Relaxed structures from a DFT study of Si on Hf's site in HfZrO4 (Pc); polar orthorhombic phase, Hf and Zr in alternate (001) planes

They can include metastable forms, forms that only their symmetry keeps from distorting, and reference structures, such as a clean host or a free molecule. Many lattices were held, and may come from another functional. Learned potentials proposed many of the starting structures, and made any amorphous part.

A supercell with the defect (15 Hf, 64 O, 1 Si and 16 Zr atoms, charge -1, net moment 1 μB), relaxed in r2SCAN:
96
Lattice="10.5309 0 -0.0159 -0.0154 5.0511 10.1562 5.2654 -10.1022 -0.008" pbc="T T T"
Hf 8.073 -6.218 0.006
Hf 13.365 -6.234 -0.014
Hf 5.438 -3.86 0.02
O 11.952 -5.244 1.241
O 9.327 -4.856 1.243
O 6.679 -0.163 1.19
O 4.053 0.201 1.222
O 9.307 0.184 1.249
O 6.696 -5.231 1.27
O 4.062 -4.882 1.27
O 1.414 -0.211 1.256
O 5.935 -7.945 1.809
O 11.211 -7.948 1.828
O 8.591 -7.202 1.85
O 13.832 -7.227 1.825
O 5.954 -2.88 1.832
O 11.208 -2.898 1.806
O 3.335 -2.201 1.756
O 8.575 -2.172 1.785
Zr 5.099 -6.249 2.538
Zr 10.39 -6.217 2.498
Zr 13.014 -3.851 2.517
Zr 10.366 -1.183 2.525
Zr 7.714 1.111 2.527
Zr 2.476 1.153 2.529
Zr 7.734 -3.859 2.555
Zr 5.108 -1.131 2.593
O 6.677 -0.383 3.684
O 3.719 0.043 3.691
O 6.482 -5.262 3.82
O 11.773 -5.252 3.797
O 9.132 -4.903 3.798
O 3.865 -4.844 3.82
O 1.178 -0.177 3.815
O 9.151 0.231 3.817
O 12.434 -2.855 4.337
O 9.789 -2.197 4.337
O 7.196 -7.92 4.374
O 15.05 -7.234 4.357
O 7.216 -2.938 4.431
O 4.557 -2.201 4.381
O 7.113 2.177 4.437
O 9.897 -7.198 4.479
Hf 10.707 -3.87 5.046
Hf 8.051 -6.225 5.088
Hf 13.369 -6.179 5.074
Hf 5.446 -3.872 5.083
Hf 2.816 -1.139 5.079
Hf 8.04 -1.146 5.059
Hf 10.695 1.164 5.057
Si 5.632 1.752 5.167
O 6.675 -5.253 6.339
O 11.946 -5.227 6.313
O 14.582 -4.882 6.323
O 9.304 -4.835 6.319
O 11.894 -0.212 6.312
O 9.309 0.191 6.326
O 6.724 -0.236 6.396
O 3.938 0.182 6.372
O 5.934 2.219 6.76
O 5.932 -2.89 6.91
O 11.205 -2.894 6.877
O 3.327 -2.198 6.883
O 8.595 -2.169 6.919
O 0.679 2.157 6.895
O 3.292 2.926 6.927
O 8.57 2.876 6.884
Zr 5.088 -1.105 7.549
Zr 15.634 -6.255 7.606
Zr 10.332 -6.177 7.606
Zr 13.002 -3.856 7.602
Zr 7.707 -3.843 7.601
Zr 10.362 -1.187 7.598
Zr 7.735 1.138 7.597
Zr 2.483 1.155 7.583
O 6.471 -5.235 8.89
O 11.734 -5.228 8.858
O 14.37 -4.869 8.878
O 9.113 -4.843 8.868
O 6.47 -0.173 8.913
O 11.763 -0.193 8.872
O 3.862 0.208 8.918
O 9.112 0.192 8.881
O 12.431 -2.857 9.429
O 4.532 -2.187 9.441
O 7.137 2.206 9.393
O 4.54 2.872 9.409
O 9.793 2.854 9.434
O 7.177 -2.867 9.47
O 9.808 -2.162 9.47
O 1.895 2.193 9.452
Hf 5.418 -3.869 10.144
Hf 10.689 -3.873 10.134
Hf 10.711 1.171 10.13
Hf 2.801 3.874 10.144
Hf 8.05 3.87 10.129

A supercell with the defect (15 Hf, 64 O, 1 Si and 16 Zr atoms, charge -1, net moment 1 μB), relaxed in HSE06:
96
Lattice="10.5309 0 -0.0159 -0.0154 5.0511 10.1562 5.2654 -10.1022 -0.008" pbc="T T T"
Hf 5.433 -8.916 -0.005
Hf 10.703 -8.92 -0.011
Hf 8.073 -6.225 0.017
Hf 13.366 -6.24 -0.003
Hf 5.437 -3.856 0.028
Hf 2.815 -1.184 -0.003
O 11.966 -5.231 1.248
O 9.342 -4.868 1.246
O 6.695 -0.148 1.191
O 4.067 0.188 1.229
O 6.71 -5.218 1.276
O 4.075 -4.894 1.279
O 1.426 -0.199 1.261
O 9.319 0.173 1.256
O 3.345 -2.217 1.745
O 5.949 -7.927 1.795
O 11.225 -7.931 1.818
O 8.606 -7.218 1.838
O 13.848 -7.243 1.811
O 5.966 -2.864 1.819
O 11.221 -2.881 1.792
O 8.586 -2.185 1.775
Zr 5.097 -6.251 2.548
Zr 10.39 -6.213 2.503
Zr 13.009 -3.846 2.528
Zr 10.364 -1.185 2.534
Zr 7.716 1.111 2.529
Zr 2.472 1.153 2.537
Zr 7.73 -3.855 2.566
Zr 5.104 -1.136 2.604
O 6.67 -0.373 3.681
O 3.701 0.024 3.688
O 6.467 -5.251 3.823
O 11.757 -5.236 3.799
O 3.849 -4.854 3.824
O 9.115 -4.912 3.798
O 1.162 -0.162 3.813
O 9.139 0.223 3.82
O 15.046 -7.241 4.343
O 12.422 -2.843 4.322
O 9.779 -2.205 4.321
O 7.191 -7.91 4.357
O 7.204 -2.928 4.415
O 4.55 -2.213 4.366
O 7.111 2.192 4.418
O 9.896 -7.197 4.462
Hf 8.05 -6.229 5.098
Hf 13.373 -6.178 5.088
Hf 5.446 -3.868 5.094
Hf 10.705 -3.862 5.056
Hf 2.815 -1.145 5.09
Hf 8.031 -1.145 5.063
Hf 10.691 1.168 5.063
Si 5.64 1.771 5.156
O 6.691 -5.241 6.346
O 11.961 -5.211 6.319
O 14.598 -4.9 6.33
O 9.318 -4.849 6.326
O 11.897 -0.204 6.315
O 9.314 0.182 6.33
O 6.735 -0.234 6.411
O 3.931 0.156 6.393
O 5.947 2.24 6.742
O 5.944 -2.877 6.899
O 11.216 -2.877 6.866
O 3.341 -2.225 6.867
O 8.606 -2.187 6.902
O 0.691 2.17 6.882
O 3.303 2.907 6.914
O 8.582 2.859 6.873
Zr 15.632 -6.263 7.616
Zr 10.325 -6.183 7.616
Zr 12.997 -3.853 7.614
Zr 7.707 -3.84 7.61
Zr 10.354 -1.189 7.603
Zr 5.085 -1.109 7.56
Zr 2.478 1.149 7.59
Zr 7.733 1.136 7.605
O 6.453 -5.223 8.891
O 11.713 -5.215 8.859
O 9.095 -4.858 8.87
O 14.352 -4.884 8.88
O 6.454 -0.16 8.917
O 11.747 -0.182 8.872
O 3.846 0.196 8.925
O 9.095 0.177 8.881
O 12.423 -2.846 9.416
O 4.523 -2.199 9.425
O 1.886 2.202 9.435
O 7.128 2.217 9.376
O 9.785 2.841 9.42
O 4.532 2.861 9.397
O 7.168 -2.857 9.455
O 9.799 -2.175 9.451
Hf 10.713 1.176 10.137
Hf 8.048 3.862 10.137

A supercell with the defect (15 Hf, 64 O, 1 Si and 16 Zr atoms, charge -1, net moment 1 μB), relaxed in PBEsol:
96
Lattice="10.5309 0 -0.0159 -0.0154 5.0511 10.1562 5.2654 -10.1022 -0.008" pbc="T T T"
Hf 8.076 -6.219 0.006
Hf 13.366 -6.235 -0.014
Hf 5.441 -3.859 0.018
O 6.679 -0.164 1.2
O 4.055 0.199 1.23
O 6.697 -5.232 1.276
O 11.954 -5.244 1.252
O 4.062 -4.882 1.276
O 9.329 -4.858 1.254
O 1.415 -0.21 1.264
O 9.308 0.183 1.258
O 5.94 -7.942 1.807
O 11.217 -7.944 1.823
O 8.597 -7.208 1.845
O 13.839 -7.232 1.82
O 5.959 -2.878 1.83
O 11.214 -2.894 1.804
O 3.339 -2.204 1.755
O 8.581 -2.176 1.784
Zr 5.097 -6.248 2.537
Zr 10.389 -6.222 2.505
Zr 13.011 -3.853 2.518
Zr 10.365 -1.182 2.525
Zr 7.71 1.112 2.531
Zr 2.474 1.151 2.528
Zr 7.733 -3.862 2.553
Zr 5.106 -1.131 2.59
O 6.661 -0.368 3.696
O 3.725 0.048 3.696
O 6.48 -5.262 3.823
O 11.77 -5.254 3.804
O 9.13 -4.908 3.805
O 3.86 -4.847 3.823
O 1.179 -0.18 3.82
O 9.149 0.227 3.821
O 12.434 -2.857 4.332
O 9.788 -2.196 4.332
O 7.195 -7.922 4.367
O 15.05 -7.234 4.35
O 7.214 -2.934 4.419
O 4.554 -2.201 4.373
O 7.114 2.165 4.434
O 9.895 -7.21 4.478
Hf 10.708 -3.87 5.045
Hf 8.054 -6.229 5.09
Hf 13.364 -6.185 5.074
Hf 5.447 -3.873 5.08
Hf 2.816 -1.14 5.076
Hf 8.04 -1.143 5.058
Hf 10.698 1.166 5.057
Si 5.624 1.706 5.183
O 6.675 -5.249 6.347
O 11.945 -5.223 6.322
O 14.581 -4.88 6.33
O 9.303 -4.83 6.329
O 11.9 -0.208 6.321
O 9.31 0.192 6.335
O 6.712 -0.21 6.386
O 3.953 0.195 6.367
O 5.945 2.228 6.777
O 5.938 -2.879 6.902
O 11.209 -2.887 6.873
O 3.333 -2.195 6.88
O 8.592 -2.165 6.918
O 0.686 2.164 6.891
O 3.298 2.923 6.927
O 8.578 2.874 6.883
Zr 15.632 -6.25 7.604
Zr 10.33 -6.172 7.605
Zr 12.999 -3.854 7.6
Zr 7.704 -3.843 7.602
Zr 10.36 -1.184 7.599
Zr 5.085 -1.102 7.55
Zr 7.735 1.142 7.601
Zr 2.48 1.157 7.586
O 6.47 -5.234 8.894
O 11.735 -5.229 8.863
O 14.369 -4.867 8.881
O 9.111 -4.841 8.873
O 6.472 -0.175 8.913
O 11.763 -0.193 8.877
O 3.862 0.209 8.918
O 9.113 0.193 8.887
O 12.432 -2.859 9.421
O 4.533 -2.184 9.433
O 1.898 2.189 9.447
O 7.143 2.201 9.395
O 4.543 2.875 9.407
O 9.795 2.857 9.429
O 7.177 -2.869 9.465
O 9.809 -2.161 9.461
Hf 5.42 -3.868 10.145
Hf 10.691 -3.873 10.133
Hf 10.712 1.171 10.132
Hf 2.804 3.874 10.144
Hf 8.053 3.871 10.13

A supercell with the defect (15 Hf, 64 O, 1 Si and 16 Zr atoms, charge -1, net moment 1 μB), relaxed in RPBE:
96
Lattice="10.5309 0 -0.0159 -0.0154 5.0511 10.1562 5.2654 -10.1022 -0.008" pbc="T T T"
Hf 8.076 -6.217 -0.004
Hf 5.444 -3.86 0.011
O 11.939 -5.257 1.243
O 9.313 -4.845 1.248
O 6.662 -0.18 1.194
O 4.039 0.214 1.219
O 9.291 0.199 1.248
O 6.682 -5.246 1.264
O 4.048 -4.869 1.264
O 1.4 -0.224 1.255
O 5.925 -7.958 1.832
O 11.201 -7.961 1.843
O 13.819 -7.216 1.849
O 11.2 -2.908 1.83
O 3.327 -2.187 1.778
O 8.569 -2.164 1.803
O 8.58 -7.193 1.869
O 5.946 -2.893 1.853
Zr 5.094 -6.248 2.527
Zr 10.387 -6.226 2.499
Zr 7.732 -3.867 2.546
Zr 13.012 -3.853 2.509
Zr 10.361 -1.177 2.515
Zr 2.479 1.148 2.521
Zr 7.702 1.113 2.53
Zr 5.108 -1.124 2.579
O 6.668 -0.382 3.688
O 3.754 0.08 3.696
O 6.493 -5.28 3.81
O 11.781 -5.272 3.793
O 9.145 -4.9 3.796
O 3.872 -4.836 3.811
O 1.197 -0.198 3.809
O 9.159 0.241 3.809
O 15.064 -7.22 4.372
O 7.236 -2.955 4.442
O 12.458 -2.875 4.357
O 4.574 -2.181 4.393
O 9.807 -2.177 4.353
O 1.944 2.16 4.397
O 9.902 -7.219 4.501
O 7.118 2.137 4.465
Hf 10.71 -3.87 5.036
Hf 10.702 1.164 5.049
Hf 8.057 -6.232 5.081
Hf 13.356 -6.191 5.062
Hf 5.445 -3.877 5.07
Hf 2.826 -1.13 5.063
Hf 8.041 -1.145 5.052
Si 5.612 1.678 5.198
O 6.659 -5.263 6.336
O 11.931 -5.237 6.313
O 14.563 -4.863 6.319
O 9.289 -4.816 6.319
O 11.897 -0.219 6.312
O 3.965 0.23 6.339
O 9.3 0.203 6.326
O 6.693 -0.206 6.359
O 5.922 2.202 6.799
O 5.923 -2.89 6.923
O 11.195 -2.901 6.897
O 3.317 -2.163 6.908
O 8.575 -2.144 6.947
O 0.67 2.148 6.916
O 8.56 2.892 6.906
O 3.28 2.943 6.955
Zr 5.089 -1.094 7.536
Zr 10.333 -6.17 7.593
Zr 15.63 -6.246 7.594
Zr 13.001 -3.852 7.588
Zr 7.704 -3.846 7.591
Zr 10.363 -1.179 7.593
Zr 7.735 1.141 7.588
Zr 2.484 1.158 7.577
O 6.485 -5.248 8.881
O 11.752 -5.243 8.85
O 9.127 -4.823 8.86
O 14.384 -4.849 8.868
O 6.487 -0.19 8.896
O 11.778 -0.207 8.866
O 3.877 0.223 8.899
O 9.128 0.212 8.876
O 12.452 -2.877 9.441
O 7.162 2.184 9.412
O 4.563 2.894 9.425
O 7.197 -2.888 9.485
O 4.555 -2.162 9.457
O 9.831 -2.139 9.484
O 1.918 2.168 9.47
O 9.816 2.879 9.451
Hf 5.42 -3.869 10.139
Hf 10.692 -3.874 10.123
Hf 13.351 -1.18 10.133
Hf 10.711 1.169 10.127
Hf 2.804 3.877 10.134
Hf 8.054 3.876 10.122
